PBEsol predicts that VHf₂S₂Se₄ in P3̄m1, No. 164 (-1.6% axial strain in the [0001] direction) has a net moment of 0.12 μB/atom.
TM predicts that 9R-BaSiO₃ ((0001) biaxial strain, ε = -0.75%) has a mean electron mass of 0.42 m_e.
r2SCAN predicts that In₃NaAs₂Se₂ in P4̄m2, No. 115 (constrained to the CuIn₃As₂Se₂ lattice) has a theoretical band gap of 1.03 eV.
PBEsol gives Ga₅MnFe₄ in P4/mmm, No. 123 a volume of 12.0 Å³/atom.
r2SCAN+rVV10 predicts that TiSn₂S₆ in P3̄1m, No. 162 has a theoretical band gap of 0.35 eV.
r2SCAN+D3(BJ) gives ZrS2I2 in P-1 (+1.5% biaxial strain in the (001) plane) an energy relative to the unstrained cell of 2.617 meV/atom and a mean in-plane stress, positive in tension of 0.934 GPa.
mBJ predicts that Be₃Pb₃S₂Se₄ in Cm, No. 8 has a mean electron mass of 1.34 m_e.
r2SCAN predicts that Nd2NiO4 in I4/mmm has a net moment of 0.87 μB/atom.